The (11-20) surface plane of TiTa2Ru4Al intermetallic (space group R-3m) (4.3 Å thin film) was studied in r²SCAN+SOC (remark: doubtful: it includes the strain energy of another functional's geometry), where its surface energy per unit area equals 2.56 J/m^2.
Within HSE06+D3(BJ), Bi1 S6 Sb2 Sc1 (space group Cm) (remark: doubtful: it includes the strain energy of another functional's geometry) is found to have a ΔEf of -0.76 eV per atom.